First-principles data

With ωB97M-V/SMD//B3LYP-D4, we obtain for the second transition state of attack by aqueous HF with H$_{3}$O⁺ on the Sc$_{2}$O$_{3}$ model cluster Sc(OH)$_{2}$(H$_{2}$O)-OSc(OH)$_{2}$(H$_{2}$O) (Sc–O cleavage pathway) (3 further explicit waters, etchant at 1 mol/L, its parts already together, a path on which the metal first binds the new group; at this point: Sc-O breaks) a Wiberg bond order (WBO) of the scandium–oxygen bond to the leaving group of 0.10.